Calculations on GeSSe in Cc, No. 9 with r2SCAN (remark: without LO-TO splitting) yield a highest-frequency Γ mode without LO–TO splitting of 384 cm-1.